| Compound | Space group | System | Functional | Remark | Result |
|---|---|---|---|---|---|
| Sr6AuN | C2/m | neutral Sr_i, calculated in a cell of 32 atoms | rev-vdW-DF2 | - | electronic DOS in a window of about ±0.4 eV centered on the Fermi energy 0.799 states/eV per atom |
| Ti4NbCN4 | R-3m | - | HSEsol | - | electronic DOS in a window of about ±0.4 eV centered on the Fermi energy 0.299 states/eV per atom |
| Cr2GaSe4 | Fd-3m | neutral Se_i, calculated in a cell of 28 atoms | MS-PBEl | - | electronic DOS in a window of about ±0.4 eV centered on the Fermi energy 0.280 states/eV per atom; spin polarization P close to the Fermi level 15.62 %; cell spin magnetic moment 24.45 μ_B; largest local spin magnetic moment μ_spin 3.218 μ_B |
| Cr8Co | I4/mmm | neutral Va_Cr (next to 2 Co and 6 Cr), calculated in a cell of 27 atoms | r2SCAN meta-GGA | doubtful: the cells may be in different spin or electronic states, so their differences needn't come from the stated change | electronic DOS in a window of about ±0.4 eV centered on the Fermi energy 0.840 states/eV per atom; spin polarization P close to the Fermi level 14.23 %; cell spin magnetic moment 8.177 μ_B |